Computed values

diffusion of the pair of substitutional P and a vacancy on Si sites along the Σ5 (310)[001] symmetric tilt grain boundary in fluorite NiSi2 was studied in PBEsol (remark: not checked against measurements), where its energy change on moving the defect from bulk NiSi₂ to the boundary (negative if energetically favourable) equals -0.63 eV.